| crystal | space group | method | result |
|---|---|---|---|
| NbSnBi | Cc, monoclinic | DFT (PBE) | calculated density 9.791 g/cc; avg. NN distance rNN 2.924 Å; lattice parameter along the a axis 5.760 Å; b-axis lattice constant 10.06 Å; lattice parameter c 10.25 Å; cell angle beta (conventional cell) 106.1 deg |
| SnPb3C2Ge2 | P3m1, trigonal | DFT (PBE) | calculated density 7.483 g/cc; avg. NN distance rNN 2.450 Å; lattice parameter along the a axis 4.114 Å; lattice parameter c 13.77 Å; average distance from the Pb site to the atoms in its nearest-neighbour shell 2.430 Å |